First-principles data

Si-Si bond cleavage in SiH₂(OH)-SiH₂OH (a cluster model of silicon) by HF₂⁻ in aqueous solution, 1 M etchant, 3 more waters treated explicitly, associative channel; ωB97M-V/SMD//B3LYP-D4 (remark: this method missed its lab check; in ωB97M-V/SMD it lies below a neighboring minimum, so is no barrier from that side); G(TS3, 2 H transfers) − ΣG(isolated reactants) at 25 °C: 50.3 kJ/mol
alpha-Al2O3 [R-3c], Cd on Al's site, charge -1, no free-carrier scattering, 1e20 defects/cm³, averaged over directions; r2SCAN + T-matrix and Boltzmann transport (remark: this method missed its lab check on dopants that give free carriers; the defect's scattering is probably a little low; may not be converged in the phonon mesh); κ_lat(200 K): 44.5 W/(m K); κ_lat(400 K): 21.0 W/(m K); κ_lat(600 K): 14.4 W/(m K)
amorphous indium gallium oxide with an atomic In:Ga ratio of 1:1, O atom (bonded to 1 In and 2 Ga; 2.81 Å from the defect) at an O vacancy (charge +2; the missing O was bonded to 2 In and 1 Ga; nearest metals In at 2.1 Å, In at 2.4 Å, Ga at 2.6 Å, Ga at 3.6 Å and In at 3.7 Å); r2SCAN meta-GGA (remark: such values missed their lab check; a learned potential made the glass; includes a lasting rearrangement of the glass); electric quadrupole coupling constant C_Q of the O-17 nucleus: 6.39 MHz; electric-field-gradient (EFG) asymmetry η: 0.39
the gas-phase dissociation GaMeI2 → GaI2 + CH3; PBE0-D3(BJ)//ωB97X-D3(BJ) (remark: not checked against measurements); bond strength (BDE, 0 K): 2.87 eV
Au (gold) [Fm-3m], Ga solute–vacancy exchange jump into a neighboring Au site, jump vector (0, 0.5, 0.5) in fractional coordinates, jump length 2.92 Å; RPBE + a wind-force scattering model (remark: the same calculation in r2SCAN missed its lab check); electromigration wind-force coefficient K, Z*_wind × ρ, with j parallel to the jump vector (negative = force in the direction of electron flow): -230 micro-ohm cm
reaction Ge(SiCl₃)Cl₃(g) → GeCl₃(g) + SiCl₃(g); PBE0-D3(BJ)//ωB97X-D3(BJ) (remark: not checked against measurements); bond strength (BDE, 0 K): 2.83 eV
the reaction MoO2(HBr)(NH)* → MoO2(NH)* + HBr* on Mo/N-terminated β-Mo2N(001); r2SCAN+rVV10//rev-vdW-DF2 (remark: this method puts whole depositions too far uphill); surface reaction energy ΔE, each adsorbate in its own cell: -0.19 eV
gaseous Al(C2H5)2I, N₂ bath gas at 100 Pa, reactant at 10 Pa; unimolecular rate theory on ωB97M(2)//PBE0-D3(BJ) (remark: the same calculation in ωB97M-V missed its lab check on main-group rates); log10 of the total unimolecular decomposition rate constant in s⁻¹ at 100 °C, one-step channels: -7.6; log10 of the total unimolecular decomposition rate constant in s⁻¹ at 200 °C, one-step channels: -3.2; log10 of the total unimolecular decomposition rate constant in s⁻¹ at 300 °C, one-step channels: -0.3; log10 of the total unimolecular decomposition rate constant in s⁻¹ at 400 °C, one-step channels: 1.7; T(k_tot = 0.01 s⁻¹) for one-step unimolecular decomposition: 235 °C
bare Mo(110), tricarbonyl(trimethylenemethane)ruthenium adsorbed on a full inhibitor layer of acetic acid (bound by AcOH → C2H3O* + O* + ½ H2; 3.9 per nm²), less one molecule per cell,, 1.54 nm² cell, gas at 10 Pa; transition-state theory on optB88-vdW//r2SCAN+rVV10 (remark: not checked against measurements; it binds more strongly between the inhibitors; rates may be too high at low temperature; with estimated vibrations); log₁₀ of the equilibrium fractional surface coverage of the undissociated molecule at 250 °C, reactions excluded: -8.8
surface-hydroxylated m-HfO₂(-111) (2.3 OH_t and 2.3 OH_br per nm²), C atom (bonded to 3 H and N; one of 3 alike) of intact adsorbed Hf(NEtMe)4, at a coverage of 0.76/nm²; HSE06 ΔSCF on r2SCAN+rVV10 geometries (remark: its lab check passed, but had no case like this); BE(C 1s) relative to E_vac of the surface prior to adsorption (single-line experimental calibration): 290.24 eV
HCN adsorbed on (10-11)-oriented ε-TaN terminated by nitrogen atoms; rev-vdW-DF2 (remark: this method missed its lab check); adsorbate binding energy (negative = attractive): -3.30 eV; ΔEf (vs. CH₄(g), NH₃(g), H₂(g)): -0.09 eV
pseudomorphic Au on bare TiN(100); r2SCAN+rVV10 (remark: this method missed its lab check on wetting); energy per atom to add ML 1, referenced to strain-free bulk metal (negative if wetting): 0.45 eV; differential formation energy per atom of monolayer 2 (reference: unstrained bulk metal): 0.28 eV; differential formation energy per atom of monolayer 3 (reference: unstrained bulk metal): -0.01 eV; areal energy cost of depositing the first monolayer from the bulk metal (negative if favorable): 0.81 J m⁻²; monolayer binding energy per adatom, relative to atoms in vacuum, for the first ML (> 0 if bound): 3.37 eV
O vacancy in a stack of amorphous SiO₂ sandwiched between Ru(0001) electrodes, with an excess of 1.1 O per nm², 1.8 Å from the terminating plane of the electrode at interface 2, local bonding 2 Ru + 1 Si, density per area 10.5×10¹³ cm⁻²; HSE06 hybrid DFT (remark: one site in one model; run without spin); number of electrons transferred from the defect to the electrode (Bader): 0.54
zinc-blende GaAs [F-43m], P on Ga's site, charge +1, spin 1/2, about C3v symmetry, nucleus: Ga with 4 As at 2.45 to 2.46 Å, 6.16 Å from the atom with the most spin, mean of 6 alike; r2SCAN on HSE06 geometries; site spin magnetisation (Voronoi-cell integration): 0.008 electrons
NiPd2Te2 [Ibam], r2SCAN structure, axes c < a < b; PBEsol + Boltzmann transport with a constant relaxation time (remark: the same calculation in r2SCAN missed its lab check on Hall coefficients for a constant mean free path; the mean Hall coefficient's sign depends on the scattering that is assumed); weak-field ordinary Hall coefficient at 295 K with the magnetic field along the a axis: 6.81 ×10⁻¹⁰ m³/C; normal Hall coefficient at 295 K (low field along b, negative for n-type conduction): -1.87 ×10⁻¹⁰ m³/C; initial slope dρ_H/dB of the ordinary Hall resistivity at 295 K for B ∥ c (negative if electron-like): -0.214 ×10⁻¹⁰ m³/C; ordinary RH at 295 K (low-field limit, directional average, negative if electron-like): 1.58 ×10⁻¹⁰ m³/C
La at Ti's lattice site in an m-HfO₂(010) stack between TiN(001) electrodes, excess O 3.7 nm⁻², electrode plane in contact with the oxide, interface 1, first shell of 5 N + 1 O, defect coverage 9.4×10¹³ cm⁻²; r2SCAN meta-GGA (remark: one site in one model); d(La–O), shortest bond of the La atom: 2.21 Å; atoms-in-molecules (AIM) net charge on the lanthanum atom: 1.90 e